{"compound": "glassy InGaZnO4", "system": "In atom (neighbours O at 2.11, 2.12, 2.16, 2.18, 2.30 and 2.41 Å; nearest metal Ga at 3.00 Å; 2.46 Å from the defect) at interstitial H (charge +1; as a hydroxyl; nearest metals Zn at 2.3 Å, Zn at 2.5 Å, In at 2.5 Å, In at 2.6 Å and In at 2.8 Å)", "method": "LAK on r²SCAN geometries", "remark": "such values missed their lab check, which had only other elements; a learned potential made the glass", "¹¹⁵In nuclear quadrupole coupling constant (C_Q) [MHz]": -204, "asymmetry ηQ of the quadrupole coupling tensor": 0.33}
{"compound": "a-SiO2 surface at a coverage of 4.1 Si-CH3 nm⁻²", "system": "etch step (*O)3Si(CH3) + HF(g) + HF(g) → (*O)2SiF(CH3) + *OH + HF(g) (HF breaking the Si-O back bond, with a second HF as the proton's relay), Si site with initial Si-O bond lengths of 1.61, 1.64 and 1.66 Å and Si-C of 1.84 Å, cleavage of the 1.66 Å bond, 1.45 nm² surface cell", "method": "HSE06-D3(BJ)//r²SCAN+rVV10 with a CCSD(T) cluster correction", "remark": "r2SCAN+rVV10 missed its lab check on barriers; may include the release of crowding strain; one patch of a glass that a learned potential made; one site of one small amorphous model", "activation energy from the adsorbed state [eV]": 1.28, "transition-state energy relative to the separated reactants [eV]": 0.49, "reverse activation energy relative to the adsorbed products [eV]": 2.35}